Simulation summary

| compound | symmetry | system | functional | distance between the W-W neighbours that the load stretches most (at 0% tensile strain) [Å] | distance between the W-W neighbours that the load stretches most (at 1% tensile strain) [Å] | distance between the W-W neighbours that the load stretches most (at 2.5% tensile strain) [Å] | distance between the W-W neighbours that the load stretches most (at 5% tensile strain) [Å] |
|---|---|---|---|---|---|---|---|
| pentatungsten trisilicide | I4/mcm | W5Si3-type crystal, [001] tensile test, cell otherwise free to relax | r2SCAN meta-GGA | 2.469 | 2.493 | 2.530 | 2.592 |